DFT results

Within r²SCAN, Cr3Si-type Nb3Rh is found to have an electronic DOS in a window of about ±0.4 eV centered on the Fermi energy of 0.785 states/eV per atom.
Within PBE, a (10-10)-oriented film of PdTe2 (about 11 Å thick, with Se for the outermost Te) is found to have an average nearest-neighbor distance ⟨dNN⟩ of 2.630 angstrom, an out-of-plane distance between the outermost atoms of 8.828 angstrom and a nearest-neighbor distance between a substituted site and the rest of the film of 2.578 angstrom.
TiV2WO10 (#31) was studied in r²SCAN, where its mass density equals 3.769 g/cc, its average nearest-neighbor distance ⟨dNN⟩ equals 1.735 angstrom, its cell length a equals 5.457 angstrom, its b equals 11.73 angstrom, its length of lattice vector c equals 6.792 angstrom and its mean interatomic distance between titanium and its 4 nearest neighbouring atoms equals 1.805 angstrom.
Neutral V_Al (3-fold site) in La3Al3N2O6 (#8) (28-atom cell, from the pure elements) was studied in PBEsol, where its defect formation enthalpy ΔHf equals 7.82 eV.
A sheet of Sb4Se5S was studied in LDA, where its electron affinity χ equals 4.90 eV.
A neutral Br-on-Te antisite in Hg3Te2Br2 (I213) (28-atom cell) was studied in PBEsol, where its average outward breathing displacement of the defect's nearest neighbours equals 0.252 angstrom and its maximum atomic displacement in the host lattice equals 0.489 angstrom.
ordered Hf0.5Ti0.5N (#187) was studied in SevenNet-0 (machine-learned potential), where its modulus of rigidity (Hill average) equals 120.1 GPa, its VRH Young's modulus equals 315.1 GPa, its single-crystal elastic constant C11 equals 417.1 GPa, its single-crystal elastic constant C12 equals 197.1 GPa, its single-crystal elastic constant C13 equals 186.4 GPa and its single-crystal elastic constant C33 equals 549.7 GPa.
Within r²SCAN, a (10-10)-oriented surface of GeHfO4 (#186) (5.2 Å film) (remark: doubtful) is found to have a minimum distance between any two atoms of 1.650 angstrom.
A (100)-oriented surface of zhangpeishanite (BaFCl) (10.9 Å film) was studied in PBEsol, where its calculated direct band gap equals 4.992 eV.
A (001)-oriented surface of GaAl2 (#15) (4.6 Å film) was studied in LDA, where its E_vac − EF equals 4.39 eV.
Within PBE, N_O in ZnCr2O4 (#141) (1 in 16) is found to have a cell length a of 5.965 angstrom, a length of lattice vector c of 8.280 angstrom, an average distance from the impurity site to the 4 nearest atoms of 1.947 angstrom and a change in average atomic volume of -0.351 %.
Within r²SCAN, ordered CaI1.5Br0.5 (#12) is found to have a calculated energy gap of 4.07 eV.
Within r2SCAN+rVV10, FeI2 (P-3m1) is found to have a net magnetic moment μ of 1.33 μB/atom.
Au5Bi (R32) was studied in PBE, where its formation energy per atom equals 0.04 eV atom⁻¹.
A (010)-oriented surface of ordered Ga0.6Al0.4As0.8Sb0.2 (#44) (4.1 Å film) was studied in r²SCAN, where its calculated direct band gap equals 1.424 eV.
ordered K1.5Rb0.5FCl (#6) was studied in PBE, where its volume per atom equals 29.3 Å3/atom.